Simulation summary

We ran r2SCAN on CaRh (Pnma) and found that its mean atomic volume is 23.9 Å^3/atom.